Computed values

Cu2ZrP2 (space group #164) was studied in DFT (PBEsol) (remark: without LO-TO splitting), where its ω_max(Γ) equals 352 cm⁻¹.
Within DFT (r2SCAN), FrRb2TaO4 (space group #121) ((001) plane strained biaxially by -1%) (remark: without LO-TO splitting) is found to have an ω_max(Γ) of 834 cm⁻¹.
Within hybrid DFT (HSE06), L12 Pt3Ag (+2.4% biaxial strain parallel to (001), zero out-of-plane strain) (remark: without LO-TO splitting) is found to have an ω_max(Γ) of 182 cm⁻¹.
Within DFT (r2SCAN), CaIrRuSi2 (space group #119) (using the CaIrRuGe2 cell parameters) (remark: without LO-TO splitting) is found to have an ω_max(Γ) of 362 cm⁻¹.